Computed values

| Crystal | Space group | Functional | Remark | Result | observed |
|---|---|---|---|---|---|
| TbHoO2(OH)2 | Pm | r²SCAN | - | nearest-neighbour bond length d(O–H) 0.96 angstrom; nearest-neighbour bond length d(Ho–O) 2.25 angstrom; nearest-neighbour bond length d(Tb–O) 2.27 angstrom | - |
| TbCuAl | P-62m | r²SCAN | - | shear modulus 42.9 GPa; Young's modulus E 111 GPa; Poisson ratio (ν) 0.29; density 7.26 g cm⁻³; bulk modulus (K) 88.1 GPa; universal anisotropy index A^U 0.82 | - |
| FeOF | Pnma | HSE06 | - | maximum magnitude of the atomic-sphere moment μ(Fe) 3.91 μ_B; maximum magnitude of the atomic-sphere moment μ(O) 0.11 μ_B | FeOF (P42/mnm): ordered moment = 4.8 μB (for Fe, 4.2 K) |
| YPd4CuGa2 | R-3m | r²SCAN | - | Ga 4s orbital occupancy per atom 1.2; barycentre of the filled part of the Ga 4s band referenced to the Fermi energy -7.04 eV; Ga 4p orbital occupancy per atom 2.3; barycentre of the filled part of the Ga 4p band referenced to the Fermi energy -3.41 eV | - |
| Sr2CaBiO6 | P21/c | r²SCAN | - | average atomic basin volume of strontium from Bader analysis 17.1 Å³; average atomic basin volume of calcium from Bader analysis 11.3 Å³; average atomic basin volume of bismuth from Bader analysis 12.2 Å³; average atomic basin volume of oxygen from Bader analysis 15.6 Å³ | - |
| Mg4V2O9 | P-3c1 | r²SCAN | - | shear modulus 71.3 GPa; Young's modulus E 188 GPa; Poisson ratio (ν) 0.31; density 3.83 g cm⁻³; bulk modulus (K) 169 GPa; universal anisotropy index A^U 1.4 | - |
| Ti6IrPt | Pm-3 | r²SCAN | metallic, and in good metals electrons carry most of the heat | bulk-to-shear modulus ratio 2.91; longitudinal sound velocity 5.30 km/s; transverse elastic wave velocity v_t 2.57 km/s; average sound speed v_avg 2.89 km/s; Debye temperature (Θ_D) 343 K; minimum lattice thermal conductivity κ_min 0.92 W/mK | - |
| PaS2I | Pmmn | r2SCAN+rVV10 | - | effective hole mass parallel to b 0.74 m0; m_h* along a 0.94 m0; effective mass of holes in the c direction 32 m0 | - |
| La2Cu15Zn2 | R-3m | r²SCAN | - | N(E_F) 0.53 per eV per atom | - |
| Mg2Pt3Zn2 | C2/m | r²SCAN | - | average QTAIM charge of Mg 1.62 e; average QTAIM charge of Pt -1.40 e; average QTAIM charge of Zn 0.47 e | - |
| Fe7Co | Immm | r²SCAN | - | average volume per atom 11.6 Å^3/atom | - |
| Ba3PdAs4 | Immm | r2SCAN+rVV10 | - | bulk-to-shear modulus ratio 2.21; longitudinal sound velocity 3.80 km/s; transverse elastic wave velocity v_t 2.02 km/s; average sound speed v_avg 2.25 km/s; Debye temperature (Θ_D) 216 K; minimum lattice thermal conductivity κ_min 0.45 W/mK | - |
| V3FeRu2 | P4/mmm | r²SCAN | - | plasma energy 4.10 eV; r.m.s. Fermi speed 2.87 ×10⁵ m/s; ρ_0λ product 9.50 ×10⁻¹⁶ Ω m²; minimum plasma frequency 3.44 eV; plasma frequency along the direction where it is highest 4.40 eV; resistivity–mean free path product along the best axis 8.09 ×10⁻¹⁶ Ω m² | - |
| CeEuCu4Si4 | P4/mmm | r²SCAN | - | distance between nearest silicon atoms 2.39 angstrom; nearest-neighbour bond length d(Cu–Si) 2.40 angstrom; nearest-neighbour bond length d(Ce–Si) 3.12 angstrom; nearest-neighbour bond length d(Eu–Si) 3.12 angstrom | - |
| C18H42B20 | P-1 | r2SCAN+rVV10 | - | electron effective mass m_e* at 9° to [011] 5.4 m0; electron effective mass m_e* at 21° to [1−11] 47 m0; electron eff. mass (21° off the (100) normal) 47 m0 | - |
| Ag15In4Al | P4/mmm | r²SCAN | - | E_f -0.04 eV per atom | - |